Calculated properties

r²SCAN predicts that an extra Cl atom in amorphous TiSi (mean over cells) (remark: not checked against measurements; a site's energy may be too low, if the glass itself settled; a most stable site has a host atom moved to another place, and a lower one may have been missed; a learned potential made the glass) has a zero-point correction to the solution energy at the most stable site (from Cl2 gas) of 0.03 eV.